{"formula": "NaCl-type indium monophosphide", "xc": "AM05", "remark": "doubtful: it includes the strain energy of another functional's geometry", "ΔE relative to the ZB phase [meV per atom]": 206.2}
{"formula": "B4 magnesium selenide", "xc": "DFT (LDA)", "remark": "doubtful: it includes the strain energy of another functional's geometry", "ΔE relative to the ZB phase [meV per atom]": -5.35}
{"formula": "rock-salt CdS", "sg": "Fm-3m", "case": "started as Pmmn", "xc": "PBEsol+D3(BJ)", "ΔE relative to the ZB phase [meV per atom]": 14.74}
{"formula": "cubic BP (boron monophosphide)", "sg": "Fm-3m", "xc": "PET-OMAD-S (machine-learned potential)", "ΔE relative to the ZB phase [meV per atom]": 934.6}
{"formula": "wurtzite zinc telluride", "xc": "DFT-PBE", "ΔE relative to the ZB phase [meV per atom]": 5.80}
{"formula": "rock-salt AlP", "sg": "Fm-3m", "xc": "PET-OMat-S (machine-learned potential)", "ΔE relative to the ZB phase [meV per atom]": 284.3}
{"formula": "tetragonal ZnSe (zinc monoselenide)", "sg": "P4/nmm", "xc": "Stillinger-Weber (force field)", "remark": "doubtful: it includes the strain energy of another functional's geometry", "ΔE relative to the ZB phase [meV per atom]": 1125}
{"formula": "CuI", "sg": "P4/nmm", "xc": "DFT (LDA)", "remark": "doubtful: it includes the strain energy of another functional's geometry", "ΔE relative to the ZB phase [meV per atom]": 9.56}
{"formula": "B1 beryllium monosulfide", "xc": "DFT (LDA)", "remark": "doubtful: it includes the strain energy of another functional's geometry", "ΔE relative to the ZB phase [meV per atom]": 429.3}
{"formula": "hexagonal GaAs (gallium monoarsenide)", "sg": "P63/mmc", "xc": "WC", "remark": "doubtful: it includes the strain energy of another functional's geometry", "ΔE relative to the ZB phase [meV per atom]": 296.2}
{"formula": "wurtzite gallium monophosphide", "sg": "P63mc", "xc": "DFT-PBEsol", "ΔE relative to the ZB phase [meV per atom]": 8.72}
{"formula": "B8 beryllium selenide", "xc": "PET-OMat-S (machine-learned potential)", "ΔE relative to the ZB phase [meV per atom]": 515.6}